With PBEsol, we obtain for CdSc4C2S (P-6m2) a density ρ of 4.363 g/cm^3, an average nearest-neighbor distance of 2.443 angstrom, a lattice parameter a of 3.352 angstrom, a c of 13.63 angstrom and a ⟨d⟩ from the Cd site to its 12 NNs of 3.314 angstrom. With r2SCAN, we obtain for Zn3Ag (No. 65) a density ρ of 8.485 g/cm^3, an average nearest-neighbor distance of 2.741 angstrom, a lattice parameter a of 5.541 angstrom, a lattice parameter b of 7.567 angstrom, a c of 2.838 angstrom and a ⟨d⟩ from the Zn site to its 12 NNs of 2.762 angstrom.